Simulation summary

We ran r2SCAN meta-GGA on VTa3B8 (Fmmm) and found that its magnetic moment per atom is 0.08 μB/atom.

When NiMn4N5 (I4/m) is calculated with r2SCAN meta-GGA, the magnetic moment per atom is 0.00 μB/atom.

When post-perovskite SnCaO3 is calculated with r2SCAN meta-GGA, the magnetic moment per atom is 0.00 μB/atom.

When Hg3Sr3Sb4 (P21/m) is calculated with r2SCAN meta-GGA, the magnetic moment per atom is 0.00 μB/atom.

When TiHfS6 (Pm) is calculated with HSE06+D3, the magnetic moment per atom is 0.00 μB/atom.

When BeOsGe (P4/nmm) is calculated with r2SCAN meta-GGA, the magnetic moment per atom is 0.00 μB/atom.

When Cr2Nb2C3 (C2/m) is calculated with r2SCAN meta-GGA, the magnetic moment per atom is 0.00 μB/atom.

We ran r2SCAN+rVV10 on C3H5NS2 (P-1) and found that its magnetic moment per atom is 0.00 μB/atom.

We ran r2SCAN meta-GGA on tetragonal GeO2 and found that its magnetic moment per atom is 0.00 μB/atom.

We ran r2SCANh on SnZn2GeN4 (Pc) and found that its magnetic moment per atom is 0.00 μB/atom.

We ran r2SCAN meta-GGA on Al4CrSi2 (Cmcm) and found that its magnetic moment per atom is 0.00 μB/atom.

We ran r2SCAN meta-GGA on Sc4Ca6Li2O11 (P-3m1) (remark: the magnetic order is undecided) and found that its magnetic moment per atom is 0.04 μB/atom.

When Ta5Ti3Ca6N14 (P2/m) is calculated with r2SCAN meta-GGA, the magnetic moment per atom is 0.00 μB/atom.

When NbTa3Tl2O11 (C2/c) is calculated with r2SCAN meta-GGA, the magnetic moment per atom is 0.00 μB/atom.

When Rb2InHfV3O12 (P213) is calculated with r2SCAN+U, the magnetic moment per atom is 0.00 μB/atom.

We ran HSE06 hybrid DFT on Al4Si3O12 (C2/m) and found that its magnetic moment per atom is 0.00 μB/atom.

When YB3C3 (Pmma) is calculated with r2SCAN meta-GGA, the magnetic moment per atom is 0.00 μB/atom.

We ran r2SCAN meta-GGA on Ti4AlN5 (P3m1) and found that its magnetic moment per atom is 0.00 μB/atom.

We ran vdW-DF-cx on YSiH (Cmcm) and found that its magnetic moment per atom is 0.00 μB/atom.

When Dy2CdTe4 (Fd-3m) is calculated with r2SCAN+rVV10 (remark: 4f moments left out), the magnetic moment per atom is 0.00 μB/atom.

We ran r2SCAN meta-GGA on AlMoGe (P3212) and found that its magnetic moment per atom is 0.00 μB/atom.

When Si3N4 (P-6) is calculated with r2SCAN meta-GGA, the magnetic moment per atom is 0.00 μB/atom.

When Nb5Te4 (I4/m) is calculated with r2SCAN meta-GGA, the magnetic moment per atom is 0.00 μB/atom.

When SnYCsS4 (P-1) is calculated with HSEsol, the magnetic moment per atom is 0.00 μB/atom.